Calculated properties

According to RPBE on rescaled rev-vdW-DF2 geometries, inward diffusion of P at the Co/Si-terminated CoSi2(110) surface (1.2 P atoms/nm², from its most stable site on the surface to that up to 2.15 Å deep) (remark: not checked against measurements; the saddle leads to a state with a displaced host atom) has an Ea (overall, without ZPE) of 3.41 eV. According to rev-vdW-DF2, O diffusion away from the bulk at the Si-terminated IrSi(011) surface (b < a < c setting, least strongly bound O of an adlayer of 10.2 nm⁻² (8/cell), others kept on the surface, most stable subsurface site (≤ 2.15 Å deep) → most stable surface site) (remark: not checked against measurements; the layer reconstructs the surface, and other reconstructions may be lower; a whole plane shifted sideways, so it may depend on the slab's size; the highest saddle may be that of a move along the surface; the saddle leads to a state with a displaced host atom) has an Ea (overall, without ZPE) of 1.54 eV, a zero-point vibrational energy (ZPVE) correction to the barrier height of -0.04 eV and a pre-exponential factor at 300 °C of 8.6e+12 s⁻¹. At the r2SCAN+rVV10 on rescaled rev-vdW-DF2 geometries level, H penetration into Pd(111) (15.1 H/nm² (9/cell), weakest-bound adatom, surface → subsurface (≤ 2.15 Å deep), most stable site of each, rest on the surface) (remark: not checked against measurements) shows an Ea (overall, without ZPE) of 0.50 eV. According to rev-vdW-DF2//r2SCAN+rVV10, the etch step *RuCl3 + *Cl → RuCl4(g) (the Ru is an adatom, and takes Cl from the terrace) on (110) surface of RuAl with 6.0 terrace Cl per nm² (1.00 nm² supercell) (remark: not checked against measurements; a structure isn't fully relaxed; its electronic state is in doubt; r2SCAN+rVV10's magnetism here may be an artefact; the open-shell product is less sure; the saddle may be that of another motion) has a max_(i<j) (Ej − Ei) along the reaction path, including desorption of 4.73 eV. At the r2SCAN+rVV10 level, the ligand transfer F* + TiCl4 → Cl* + TiFCl3, which hands Cl to a top Y atom (originally bonded to 8 F) on (010) YF3 surface (1.66 nm² supercell) (remark: this method missed its lab check on barriers; a higher saddle may lie on the way; a lower path may exist; a more strongly bound state lies off this path; the saddle may be that of another motion) shows a max_(i<j) (Ej − Ei) along the reaction path, including desorption of 1.11 eV. According to RPBE//r2SCAN+rVV10, the etch step *Ti + *OH + HBr(g) → *Ti-Br + H2O(g) (HBr turning OH into H2O; once the site has reacted with 1 HBr) on bare anatase TiO2(101) slab (cell area 1.16 nm²) (remark: not checked against measurements; a higher saddle may lie on the way; includes a rearrangement after desorption; the barrier may be largely the molecule's release from another site) has a ΔE_overall (maximum of later-state minus earlier-state energy, incl. desorption) of 0.51 eV. According to RPBE//r2SCAN+rVV10, the etch step (*O)3Si(OCH3) + HF(g) + NH3(g) → (*O)2SiF(OCH3) + *OH + NH3(g) (HF breaking the Si-O back bond, with NH3 as the proton's relay) on α-SiO2 (cristobalite) (101) functionalized with 4.9 OCH3 groups per nm² (cell area 1.63 nm²) (remark: r2SCAN+rVV10 missed its lab check on barriers; a better way to the gas may need less) has a ΔE_overall (maximum of later-state minus earlier-state energy, incl. desorption) of 1.55 eV. At the r2SCAN+rVV10 level, the etch step (*As)2(*AsF)GaF → the surface without it + GaF(g) (GaF leaving; once the site has reacted with 1 F2) on bare GaAs(110) slab (cell area 1.35 nm²) (remark: not checked against measurements; a spin crossing wasn't calculated; it's only for a move to another site; the saddle may be that of another motion) shows a ΔE_overall (maximum of later-state minus earlier-state energy, incl. desorption) of 2.60 eV. At the HSE06-D3(BJ)//r2SCAN+rVV10 level, the ligand transfer F* + AlH(CH3)2 → H* + AlF(CH3)2, which hands H to a top Ga atom (originally bonded to 3 F and 2 O) on fluorine-passivated β-Ga2O3(010) with 11.6 fluorine atoms per nm² (1.37 nm² supercell) (remark: r2SCAN+rVV10 missed its lab check on barriers; a lower path may exist; a more strongly bound state lies off this path; the surface is metastable, as it has a lower form) shows a max_(i<j) (Ej − Ei) along the reaction path, including desorption of 1.46 eV. According to HSE06-D3(BJ)//r2SCAN+rVV10, the ligand transfer F* + SiBr4 → Br* + SiFBr3, which hands Br to a top Zn atom (originally bonded to 5 F) on ZnF2(110) (1.65 nm² cell) (remark: r2SCAN+rVV10 missed its lab check on barriers; a more strongly bound state lies off this path) has a max_(i<j) (Ej − Ei) along the reaction path, including desorption of 0.69 eV. According to rev-vdW-DF2//r2SCAN+rVV10, the ligand transfer F* + B(NMe2)3 → NMe2* + BF(NMe2)2, which hands NMe2 to a top Li atom (originally bonded to 5 F) on LiF(100) (1.18 nm² cell) (remark: r2SCAN+rVV10 missed its lab check on barriers; a lower path may exist; a surface atom is also pulled from its site; the product has a lower form; the saddle may be that of another motion) has a max_(i<j) (Ej − Ei) along the reaction path, including desorption of 3.48 eV. According to RPBE on rescaled rev-vdW-DF2 geometries, outward F diffusion at Mo(111) (F overlayer of areal density 9.7 nm⁻² (5 atoms per cell), most weakly held atom rising from its optimal site 2.15 to 4.3 Å beneath the surface to its optimal site no more than 2.15 Å beneath it, remainder left adsorbed) (remark: not checked against measurements; metastable, as a structure with another adatom moved lies lower) has an Ea (overall, without ZPE) of 0.22 eV. At the BEEF-vdW on rescaled rev-vdW-DF2 geometries level, outward F diffusion at Ru(10-10) (fluorine at 1.4 atoms per nm², moving from its lowest energy minimum at depths of 2.15 to 4.3 Å to its lowest at depths up to 2.15 Å) (remark: not checked against measurements) shows an Ea (overall, without ZPE) of 0.85 eV. According to r2SCAN+rVV10 on rescaled rev-vdW-DF2 geometries, near-surface diffusion of F away from the bulk in Ni/Si-terminated NiSi(111) (axis convention b < a < c, the least-bound F of an adlayer with θ(F) = 5.2 nm⁻² (4 per cell), other F atoms remaining on the surface, hop from the preferred site 2.15–4.3 Å deep to the preferred site 0–2.15 Å deep) (remark: not checked against measurements) has an Ea (overall, without ZPE) of 0.91 eV. According to rev-vdW-DF2//r2SCAN+rVV10, the ligand transfer F* + SOCl2 → Cl* + SOFCl, which hands Cl to a top Al atom (originally bonded to 4 F and 2 O) on non-crystalline AlOF (1.39 nm² supercell) (remark: r2SCAN+rVV10 missed its lab check on barriers; a higher saddle may lie on the way; a lower path may exist; includes a rearrangement after desorption; one site of one small amorphous model; the barrier may be largely the molecule's release from another site; the starting site has a lower form) has a max_(i<j) (Ej − Ei) along the reaction path, including desorption of 1.28 eV. According to HSE06-D3(BJ)//r2SCAN+rVV10, the reaction O-H* + V(NMe2)4 → O-V(NMe2)3* + HNMe2 (first ligand exchange) on m-HfO2(-111) surface with mixed hydroxylation, 2.3 bridging and 2.3 terminal OH per nm² (1.31 nm² supercell) (remark: r2SCAN+rVV10 missed its lab check on barriers; a lower path may exist; the path ends above the lowest product, and the step's own rise may be far lower) has a ΔE‡_overall, largest rise from any state to a subsequent one, desorption step included of 0.53 eV.